Calculated properties

PtI4 [C2/c]; rev-vdW-DF2; density ρ 6.76 g/cm^3; decomposition energy ΔE_d (compound minus competing phases) 28 meV/atom; vs expt.: PtI4 (phase not stated): density 6.064 g/cm³ (298 K)
gallium antimonate [I4₁md]; r2SCAN; density ρ 6.58 g/cm^3; energy of cohesion 4.59 eV per atom; vs expt.: GaSbO4 (rutile, P42/mnm): density 6.54 g/cm³